Calculated properties

crystal; space group; case; functional; result
Sc2InAlC (scandium indium aluminum carbide); No. 123; cadmium-on-indium substitution, 1 of 6 replaced; HSE; substitution energy 0.60 eV
Rh4CoAl5; P4/mmm; (101) surface, 11.6 Å film; BLYP; electron work function 3.63 eV